{"formula": "oxygen vacancy in amorphous InGaZnO4 (cooling rate 270 K/ps)", "case": "simulation cell of 168 atoms, sample ID 7, Fermi level at the conduction band bottom, energies vs. ½O2", "xc": "HISS", "remark": "a learned potential made the glass; not checked against measurements", "formation energy at the most stable site (charge 0) [eV]": 2.87}